DFT results

compound & space group & system & method & remark & result \\
\hline
CsWO3(OH) & P21 & - & r2SCAN & - & self-trapping energy of the electron polaron 1.71 eV; depth of the electron polaron state below the conduction band minimum 3.82 eV; energy level below the CBM of an electron self-trapped on W 3.82 eV \\
B2 NbRu & Pm-3m, no. 221 & - & r2SCAN & - & E_f -0.21 eV atom⁻¹ \\
K2NiF4-type Ca2SiO4 & - & (114) surface & r2SCAN & - & surface energy γ 1.12 J m-2 \\
Te2 Th1 & Pnma, no. 62 & - & r2SCAN+rVV10 & - & density 8.56 g/cm3; energy above the convex hull of competing phases -44 meV per atom; cohesive energy Ec 5.24 eV atom⁻¹ \\
NaMgF3 & Cmcm & (011) surface & r2SCAN & - & surface energy γ 0.71 J m-2 \\
In1 Ni4 Zr1 & F-43m, no. 216 & - & r2SCAN & - & theoretical band gap 0.00 eV \\
CsNaO & P4/nmm & ion: Na, by: vacancy & the learned potential PET-MAD (on structures that it relaxed and DFT didn't) & - & Em for Na vacancy migration (ML potential) 0.28 eV \\
ErThAl4 & P6/mmm & - & r2SCAN & - & mean atomic volume 21.5 Å3/atom \\
GaSb, doped with 10^17.3 cm⁻³ Be and 10^19.2 cm⁻³ B, grown at 700 °C with anion share 0.5 and 10^−1 bar of hydrogen, annealed at 700 °C & - & - & VASP (PBEsol with hybrid band edges) & in holes, at the solubility limit & log10 of the doping limit in cm⁻³ 19.34 \\
KBaCaPt & P3m1 & - & r2SCAN & - & mean atomic volume 46.5 Å3/atom \\
ReRh2Ir2 & P3m1 & - & r2SCAN & - & mean atomic volume 14.1 Å3/atom \\
Gd1 Na1 O2 & I4_1/amd, no. 141 & - & r2SCAN & - & theoretical band gap 4.40 eV \\
Li2PbZnO4 & I-4m2 & - & r2SCAN+rVV10 & - & density 7.05 g/cm3; energy above the convex hull of competing phases 25 meV per atom; cohesive energy Ec 4.04 eV atom⁻¹ \\
F/Ge(111) & - & - & PBEsol & counted from the hydrogen-terminated face & induced surface stress -0.922 N/m \\
Tl in Cu at 430 °C and −0.7 GPa & - & - & VASP (PBE) & positive pressure is hydrostatic tension & binding energy of a vacancy to the solute 0.397 eV; barrier height of the exchange jump 0.160 eV; activation energy for solute diffusion 1.49 eV; log10 solute diff. coeff. (cm2/s) -12.76 \\
Rh2O3(II) & - & (100) surface & r2SCAN & - & ionization energy 4.82 eV \\
Li13 Mg1 O10 P1 & P-4, no. 81 & - & r2SCAN & - & theoretical Eg (direct) 5.02 eV \\
F3 Sn1 Tl1 & R-3, no. 148 & - & optB86b-vdW & - & mean atomic volume 23.3 Å3/atom \\
Ca1 Pd5 & P4/mmm, no. 123 & - & r2SCAN & the magnetic order is undecided & largest atomic magnetic moment 0.27 μ_B; saturation magnetization 0.07 T; absolute DOS spin polarization at EF 28 %; lowest energy among non-FM spin configurations, referenced to FM 0.0 meV per magnetic atom \\
4-fold vacancy next to a single Sr atom in polar HfO2 (Δμ(O) = −2 eV) & - & - & VASP (PBEsol, Makov-Payne) & - & thermal ionisation energy of the first trapped electron 1.27 eV; optical ionisation energy of the first captured electron 2.41 eV; effective correlation energy U 0.336 eV \\
AcPt2Pb2 & I4/mmm & - & PBE & - & magnetization M 0.00 μ_B/atom \\
SnO, doped with 10^18.5 cm⁻³ Tl, grown at 300 °C with anion share 1 and 10^−2 bar of hydrogen, annealed at 250 °C & - & - & our DFT code (r2SCAN) & hydrogen from H2 or its compound with the anion, whichever gives it the lower chemical potential & log₁₀ of the hole density in cm⁻³ 19.36; log10 concentration at the solubility limit (at./cm³) 19.32; supersaturation Δμ -0.115 eV \\
zircon-type ThSiO4 & - & - & r2SCAN+rVV10 & - & electron band mass 2.40 m₀ \\
Au2 Pb1 U1 & P4/mmm, no. 123 & - & r2SCAN & - & largest atomic magnetic moment 2.70 μ_B; saturation magnetization 0.00 T; absolute DOS spin polarization at EF 0.0 %; lowest energy among non-FM spin configurations, referenced to FM -23 meV per magnetic atom \\